Computed values

1. monoclinic hafnium oxide, complex of Mg replacing Hf and H in an interstitial position, charge state -1: r2SCAN meta-GGA (remark: such values missed their lab check) initial-state O 1s core-level shift ΔEB with respect to the perfect crystal for the atom at 1.4 Å from the defect centre 0.63 eV, initial-state O 1s core-level shift ΔEB with respect to the perfect crystal for the atom at 1.6 Å from the defect centre -0.54 eV, initial-state O 1s core-level shift ΔEB with respect to the perfect crystal for the atom at 2.2 Å from the defect centre -0.68 eV, initial-state O 1s core-level shift ΔEB with respect to the perfect crystal for the atom at 2.5 Å from the defect centre -0.66 eV, initial-state O 1s core-level shift ΔEB with respect to the perfect crystal for the atom at 2.6 Å from the defect centre -0.64 eV, initial-state O 1s core-level shift ΔEB with respect to the perfect crystal for the atom at 2.9 Å from the defect centre -0.70 eV
2. IGZO (InGaZnO₄) (P2/m, no. 10), complex of Mg replacing Zn and interstitial O, net charge +2, row-wise ordering of Ga and Zn atoms: r2SCAN meta-GGA (remark: such values missed their lab check) initial-state O 1s core-level shift ΔEB with respect to the perfect crystal for the atom at 1.2 Å from the defect centre 5.48 eV, initial-state O 1s core-level binding-energy shift relative to the perfect crystal (single atom 1.3 Å from the defect center, lower value of the 2 inequivalent sites at that distance) 3.17 eV, initial-state ΔEB(O 1s) w.r.t. perfect crystal (one atom at r = 1.3 Å from defect center, higher-valued of 2 site types at this r) 3.51 eV, initial-state O 1s core-level shift ΔEB with respect to the perfect crystal for the atom at 2.3 Å from the defect centre 0.36 eV, initial-state O 1s core-level shift ΔEB with respect to the perfect crystal for the atom at 2.7 Å from the defect centre 0.34 eV, initial-state O 1s core-level shift ΔEB with respect to the perfect crystal for the atom at 2.9 Å from the defect centre 0.98 eV
3. monoclinic ZrO2 (P21/c), Ga on Zr's site next to a vacancy of O, charge +1, on the O site with 3 Zr at 2.05 to 2.16 Å: r2SCAN meta-GGA (remark: such values missed their lab check) initial-state O 1s core-level shift ΔEB with respect to the perfect crystal for the atom at 1.6 Å from the defect centre 0.50 eV, initial-state O 1s core-level shift ΔEB with respect to the perfect crystal for the atom at 1.8 Å from the defect centre 0.42 eV, initial-state O 1s core-level shift ΔEB with respect to the perfect crystal for the atom at 2.1 Å from the defect centre 0.13 eV, initial-state O 1s core-level shift ΔEB with respect to the perfect crystal for the atom at 2.6 Å from the defect centre -0.23 eV, initial-state O 1s core-level shift ΔEB with respect to the perfect crystal for the atom at 3.0 Å from the defect centre 0.23 eV, initial-state O 1s core-level binding-energy shift relative to the perfect crystal (single atom 3.1 Å from the defect center, lower value of the 2 inequivalent sites at that distance) -0.11 eV
4. bixbyite In2O3 (Ia-3), F on O's site next to a vacancy of In, charge -2, on the In site with 6 O at 2.18 Å: r2SCAN meta-GGA (remark: such values missed their lab check) initial-state O 1s core-level shift (CLS) in binding energy vs. pristine bulk, mean over 2 atoms 2.5 Å from the defect centre -1.40 eV, initial-state O 1s core-level shift (CLS) in binding energy vs. pristine bulk, mean over 2 atoms 2.9 Å from the defect centre -1.58 eV, initial-state O 1s core-level shift ΔEB with respect to the perfect crystal for the atom at 3.2 Å from the defect centre -0.44 eV, initial-state O 1s core-level shift ΔEB with respect to the perfect crystal for the atom at 3.3 Å from the defect centre -0.45 eV, initial-state O 1s core-level binding-energy shift relative to the perfect crystal (single atom 3.5 Å from the defect center, lower value of the 2 inequivalent sites at that distance) -0.75 eV, initial-state ΔEB(O 1s) w.r.t. perfect crystal (one atom at r = 3.5 Å from defect center, higher-valued of 2 site types at this r) -0.27 eV
5. HZO (HfZrO₄) (Pc, no. 7), complex of F replacing O and H in an interstitial position, polar orthorhombic polymorph, (001) planes occupied alternately by hafnium and zirconium, defect of net charge 0 at the oxygen position 2.04 to 2.16 Å from 2 Zr and 2.13 Å from 1 Hf: r2SCAN meta-GGA (remark: such values missed their lab check) initial-state O 1s core-level shift ΔEB with respect to the perfect crystal for the atom at 3.3 Å from the defect centre -0.06 eV, initial-state O 1s core-level shift ΔEB with respect to the perfect crystal for the atom at 3.4 Å from the defect centre -0.03 eV, initial-state O 1s core-level shift ΔEB with respect to the perfect crystal for the atom at 4.2 Å from the defect centre 0.22 eV, initial-state O 1s core-level shift ΔEB with respect to the perfect crystal for the atom at 4.4 Å from the defect centre 0.16 eV
6. α-quartz SiO2 (P3221), Al on Si's site next to C on O's site, charge +3: r2SCAN meta-GGA (remark: such values missed their lab check) initial-state O 1s core-level shift ΔEB with respect to the perfect crystal for the atom at 1.1 Å from the defect centre 6.93 eV, initial-state O 1s core-level shift ΔEB with respect to the perfect crystal for the atom at 2.0 Å from the defect centre 1.76 eV, initial-state O 1s core-level shift ΔEB with respect to the perfect crystal for the atom at 2.1 Å from the defect centre 1.56 eV, initial-state Si 2p core-level shift ΔEB with respect to the perfect crystal for the atom at 3.3 Å from the defect centre 3.90 eV, initial-state O 1s core-level shift ΔEB with respect to the perfect crystal for the atom at 3.3 Å from the defect centre 3.42 eV, initial-state Si 2p core-level shift ΔEB with respect to the perfect crystal for the atom at 3.4 Å from the defect centre 3.08 eV
7. cubic Y2O3 (Ia-3), interstitial H next to interstitial O, charge -1: r2SCAN meta-GGA (remark: such values missed their lab check) initial-state O 1s core-level shift ΔEB with respect to the perfect crystal for the atom at 0.5 Å from the defect centre -0.03 eV, initial-state O 1s core-level shift ΔEB with respect to the perfect crystal for the atom at 1.9 Å from the defect centre -0.23 eV, initial-state O 1s core-level shift ΔEB with respect to the perfect crystal for the atom at 2.5 Å from the defect centre -0.50 eV, initial-state O 1s core-level shift ΔEB with respect to the perfect crystal for the atom at 2.7 Å from the defect centre -0.47 eV, initial-state O 1s core-level shift (CLS) in binding energy vs. pristine bulk, mean over 2 atoms 2.9 Å from the defect centre -0.53 eV, initial-state O 1s core-level shift ΔEB with respect to the perfect crystal for the atom at 3.2 Å from the defect centre -0.45 eV
8. hexagonal germanium dioxide, vacancy on the Ge sublattice, charge state -4: r2SCAN meta-GGA (remark: such values missed their lab check; an unsure alignment) initial-state O 1s core-level shift ΔEB with respect to the perfect crystal for the atom at 4.7 Å from the defect centre -2.60 eV, initial-state O 1s core-level binding-energy shift relative to the perfect crystal (single atom 4.8 Å from the defect center, lower value of the 2 inequivalent sites at that distance) -2.67 eV, initial-state ΔEB(O 1s) w.r.t. perfect crystal (one atom at r = 4.8 Å from defect center, higher-valued of 2 site types at this r) -2.38 eV, initial-state O 1s core-level binding-energy shift relative to the perfect crystal (single atom 6.1 Å from the defect center, lower value of the 2 inequivalent sites at that distance) -2.57 eV, initial-state ΔEB(O 1s) w.r.t. perfect crystal (one atom at r = 6.1 Å from defect center, higher-valued of 2 site types at this r) -2.50 eV
9. alpha-alumina (R3̄c, no. 167), Sc replacing Al, charge state 0: r2SCAN meta-GGA (remark: such values missed their lab check) initial-state O 1s core-level shift (CLS) in binding energy vs. pristine bulk, mean over 3 atoms 2.0 Å from the defect centre -0.05 eV, initial-state O 1s core-level shift (CLS) in binding energy vs. pristine bulk, mean over 3 atoms 2.1 Å from the defect centre -0.10 eV, initial-state O 1s core-level shift (CLS) in binding energy vs. pristine bulk, mean over 3 atoms 3.2 Å from the defect centre 0.05 eV, initial-state O 1s core-level shift (CLS) in binding energy vs. pristine bulk, mean over 3 atoms 4.2 Å from the defect centre -0.09 eV, initial-state O 1s core-level shift (CLS) in binding energy vs. pristine bulk, mean over 2 atoms 5.0 Å from the defect centre 0.08 eV
10. monoclinic gallium oxide, Ti replacing Ga, charge state +1, at the Ga site coordinated by 6 O at 1.94–2.08 Å: r2SCAN meta-GGA (remark: such values missed their lab check) initial-state O 1s core-level binding-energy shift relative to the perfect crystal (single atom 1.9 Å from the defect center, lower value of the 2 inequivalent sites at that distance) 0.83 eV, average initial-state O 1s core-level shift (CLS, binding-energy scale) from pristine bulk for 2 atoms in the shell 1.9 Å from the defect center, higher in value of the shell's 2 environments 0.98 eV, initial-state O 1s core-level shift ΔEB with respect to the perfect crystal for the atom at 2.0 Å from the defect centre 0.46 eV, initial-state O 1s core-level shift (CLS) in binding energy vs. pristine bulk, mean over 2 atoms 2.1 Å from the defect centre 0.45 eV, initial-state O 1s core-level shift ΔEB with respect to the perfect crystal for the atom at 3.3 Å from the defect centre 0.41 eV
11. Si2N2O (Cmc21), B on Si's site next to interstitial H, charge 0: r2SCAN meta-GGA (remark: such values missed their lab check) initial-state O 1s core-level shift ΔEB with respect to the perfect crystal for the atom at 1.3 Å from the defect centre 0.22 eV, initial-state N 1s core-level shift ΔEB with respect to the perfect crystal for the atom at 1.6 Å from the defect centre 0.19 eV, initial-state N 1s core-level shift ΔEB with respect to the perfect crystal for the atom at 2.1 Å from the defect centre -0.04 eV, initial-state N 1s core-level shift ΔEB with respect to the perfect crystal for the atom at 2.3 Å from the defect centre -0.06 eV, initial-state Si 2p core-level shift ΔEB with respect to the perfect crystal for the atom at 2.7 Å from the defect centre 0.03 eV, initial-state Si 2p core-level shift ΔEB with respect to the perfect crystal for the atom at 2.8 Å from the defect centre -0.03 eV
12. cubic Sc2O3 (Ia-3), vacancy of O next to a vacancy of Sc, charge -1, on the Sc site with 6 O at 2.08 to 2.16 Å: r2SCAN meta-GGA (remark: such values missed their lab check) initial-state O 1s core-level binding-energy shift relative to the perfect crystal (single atom 2.3 Å from the defect center, lower value of the 2 inequivalent sites at that distance) -0.86 eV, initial-state ΔEB(O 1s) w.r.t. perfect crystal (one atom at r = 2.3 Å from defect center, higher-valued of 2 site types at this r) -0.63 eV, initial-state O 1s core-level shift ΔEB with respect to the perfect crystal for the atom at 2.8 Å from the defect centre -0.96 eV, initial-state O 1s core-level shift ΔEB with respect to the perfect crystal for the atom at 2.9 Å from the defect centre -1.01 eV, initial-state O 1s core-level shift ΔEB with respect to the perfect crystal for the atom at 3.2 Å from the defect centre 0.19 eV, initial-state O 1s core-level shift ΔEB with respect to the perfect crystal for the atom at 3.3 Å from the defect centre -0.96 eV